{"compound": "cobalt dioxide", "space_group": "Pa-3, cubic", "method": "DFT-r2SCAN", "density ρ [g/cc]": 6.41, "decomposition energy (negative if stable) [meV per atom]": 114, "atomization energy per atom [eV atom⁻¹]": 4.47, "D(EF) [per eV per atom]": 0.08}
{"compound": "Cs2MgBr4", "space_group": "I4/mmm, tetragonal", "method": "DFT-HSE06", "computed min. direct gap [eV]": 5.23}
{"compound": "Li4SiO4", "space_group": "I-42m", "method": "DFT-r2SCAN", "E_form [eV atom⁻¹]": -2.50, "experiment": "Li4SiO4 (P21/m): formation enthalpy = -556.9 kcal/mol, or -2.683 eV/atom (298 K)"}
{"compound": "Li2PdO2", "space_group": "Immm", "method": "r2SCANh", "magnetization M [μ_B/atom]": 0.00}
{"compound": "TiVAl2", "space_group": "P4/mmm, tetragonal", "method": "DFT-r2SCAN", "bulk modulus B [GPa]": 137}
{"compound": "triuranium octoxide", "space_group": "Cmmm, orthorhombic", "method": "r2SCAN+U", "maximum local magnetic moment [μ_B]": 0.89, "magnetisation μ0M [T]": 0.00, "E(lowest non-FM order) − E(FM) [meV per magnetic atom]": -12}
{"compound": "Os7ZnB2", "space_group": "P3m1, trigonal", "method": "DFT-PBE", "E_form [eV atom⁻¹]": -0.06}
{"compound": "K2PbO3", "space_group": "Cmc21", "method": "DFT-r2SCAN", "density ρ [g/cc]": 4.98, "decomposition energy (negative if stable) [meV per atom]": 28, "atomization energy per atom [eV atom⁻¹]": 3.55}
{"compound": "Lu7Cr5O18", "space_group": "P2_1/c, monoclinic", "method": "r2SCAN+U", "E_form [eV atom⁻¹]": -3.28}
{"compound": "Ca2FeN2", "space_group": "C2/m, monoclinic", "method": "DFT-PBE", "atomic volume [Å^3/atom]": 15.6}
{"compound": "Mo2Cl9", "space_group": "P1, triclinic", "method": "r2SCAN+U+rVV10", "E_form [eV atom⁻¹]": -0.94}
{"compound": "LiCaLaF6", "space_group": "P3, trigonal", "method": "DFT-HSE06", "computed min. direct gap [eV]": 9.92}
{"compound": "MnCrI4", "space_group": "P2_12_12, orthorhombic", "method": "r2SCAN+U+rVV10", "maximum local magnetic moment [μ_B]": 4.57, "magnetisation μ0M [T]": 0.00, "E(lowest non-FM order) − E(FM) [meV per magnetic atom]": -8.7}
{"compound": "Mg2PoTe", "space_group": "I-42d, tetragonal", "method": "HSE06 with spin-orbit coupling", "computed VBM–CBM gap [eV]": 1.97}
{"compound": "sodium hexahydroxyplatinate", "space_group": "P-3, trigonal", "method": "r2SCAN+rVV10", "E_form [eV atom⁻¹]": -1.22}
{"compound": "Mn4Ni4PtSn", "space_group": "R-3m, rhombohedral", "method": "DFT-r2SCAN", "magnetization M [μ_B/atom]": 0.00}
{"compound": "AlRe2O6", "space_group": "P2_1/c, monoclinic", "method": "DFT-r2SCAN", "magnetization M [μ_B/atom]": 0.00}
{"compound": "Mn4FeCo2", "space_group": "P4/nmm", "method": "DFT-r2SCAN", "E(lowest non-FM order) − E(FM) [meV per magnetic atom]": -143}
{"compound": "KSrAs", "space_group": "P-62m, hexagonal", "method": "DFT-HSE06", "computed VBM–CBM gap [eV]": 0.97}
{"compound": "YSc3", "space_group": "P6_3/mmc, hexagonal", "method": "DFT-PBE", "atomic volume [Å^3/atom]": 26.6}
{"compound": "Cs3PO3Se", "space_group": "P21/m", "method": "G0W0 from r2SCAN, before the exciton", "computed G0W0 band gap without excitonic effects [eV]": 5.77}
{"compound": "Ca2CdSb2", "space_group": "Pnma, orthorhombic", "method": "DFT-PBE", "density ρ [g/cc]": 4.79, "decomposition energy (negative if stable) [meV per atom]": -49, "atomization energy per atom [eV atom⁻¹]": 2.79}
{"compound": "Cr(OH)F2·H2O", "space_group": "P2_1, monoclinic", "method": "r2SCAN+U+rVV10", "maximum local magnetic moment [μ_B]": 2.41, "magnetisation μ0M [T]": 0.00, "E(lowest non-FM order) − E(FM) [meV per magnetic atom]": -20}
{"compound": "L12 Fe3Pt", "space_group": "Pm-3m, cubic", "method": "DFT-r2SCAN", "density ρ [g/cc]": 11.46, "decomposition energy (negative if stable) [meV per atom]": 52, "atomization energy per atom [eV atom⁻¹]": 5.07, "D(EF) [per eV per atom]": 0.93}
{"compound": "La2CCl2", "space_group": "R-3m, rhombohedral", "method": "DFT-HSE06", "computed VBM–CBM gap [eV]": 1.18}
{"compound": "LiSc5S8", "space_group": "P-1, triclinic", "method": "DFT-HSE06", "computed min. direct gap [eV]": 2.65}
{"compound": "LuVGe", "space_group": "I4/mmm", "method": "DFT-r2SCAN", "E_form [eV atom⁻¹]": -0.60}
{"compound": "MnBe4Si", "space_group": "F-43m, cubic", "method": "DFT-r2SCAN", "bulk modulus B [GPa]": 145}
{"compound": "FeCo2Pd", "space_group": "Fm-3m, cubic", "method": "DFT-r2SCAN", "magnetization M [μ_B/atom]": 1.77}
{"compound": "TiSiO4", "space_group": "P3121", "method": "DFT-HSE06", "computed VBM–CBM gap [eV]": 6.12}
{"compound": "Li11Co2N7", "space_group": "P1, triclinic", "method": "DFT-r2SCAN", "atomic volume [Å^3/atom]": 9.3}
{"compound": "MnFeF6", "space_group": "P21/c", "method": "r2SCAN+U", "E_form [eV atom⁻¹]": -2.70}